crystal  symmetry  functional  remark  result
Bi(0001) on CdF2(111) (fluorite structure)  -  r2SCAN+rVV10 with HSE06 band edges  -  Schottky barrier to the conduction band 0.283 eV
film of fcc Ag(100) on chalcopyrite CuInTe2(001), lattice match 3  -  r2SCAN+rVV10 with HSE06 band edges  this method failed a lab check: a barrier's change between two metals on one substrate  Schottky barrier to the conduction band 0.597 eV; Schottky barrier to the valence band 0.234 eV
Er2MgSi2(210) surface  P4/mbm  r2SCAN meta-GGA  -  specific surface energy 1.5 J/m2
cubic HfN(100)/tetragonal K2UO4(001)  -  r2SCAN+rVV10  -  shortest interatomic distance across the interface 1.95 Å; potential step due to the interface dipole 0.642 eV
orthorhombic BaSiN2(010)/zinc-blende AlSb(110)  -  r2SCAN+rVV10 with HSE06 band edges  -  valence band step from AlSb to BaSiN2 0.569 eV; conduction band step from AlSb to BaSiN2 3.15 eV
LuPt on amorphous Al2O3  -  r2SCAN with HSE06 band edges  a learned potential made the glass; doubtful  Schottky barrier to the valence band 4.64 eV
wurtz-stannite Cu2ZnSiS4(010)/trigonal La2O3(01-11)  -  r2SCAN+rVV10  -  work of interfacial separation 0.611 J/m2; shortest interatomic distance across the interface 1.89 Å; potential step due to the interface dipole 1.13 eV
Pnma TiB(001) on R3m RbIO3(11-20)  -  r2SCAN+rVV10  this method failed a lab check: work of separation  work of interfacial separation 3.21 J/m2
KTa0.5Nb0.5O3/PbSnO3 on KTa0.5Nb0.5O3(001)  -  a dielectric-dependent hybrid + spin-orbit coupling  this method failed a lab check: barrier for electrons  conduction band step from KTa0.5Nb0.5O3 to PbSnO3 0.376 eV
orthorhombic PtGeSe(100)/cubic BaSnO3(100), lattice match 2  -  r2SCAN+rVV10 with HSE06 band edges  -  valence band step from BaSnO3 to PtGeSe 1.52 eV; conduction band step from BaSnO3 to PtGeSe -0.167 eV
vertical In2Se3-oct/ZrSe2 heterostructure of monolayers  -  r2SCAN+rVV10 with HSE06 band edges  this method failed a lab check: barrier for holes  valence band step from In2Se3-oct to ZrSe2 0.870 eV
Fm-3m Co(110) on I41/a CaWO4(112)  -  r2SCAN+rVV10  -  shortest interatomic distance across the interface 1.98 Å; potential step due to the interface dipole 0.471 eV